{"formula": "Sb_S in free-standing monolayer 1T-PtS2", "xc": "HSE", "remark": "such sites, shapes and spins missed their lab check", "distance from the Sb atom to its nearest neighbour, Pt (charge +1) [Å]": 2.68, "Bader charge of the Sb atom (charge +1) [e]": 0.84, "net spin moment (charge 0) [μB]": 1, "distance from the Sb atom to its nearest neighbour, Pt (charge 0) [Å]": 2.60, "Bader charge of the Sb atom (charge 0) [e]": 0.78, "net spin moment (charge -1) [μB]": 0.0}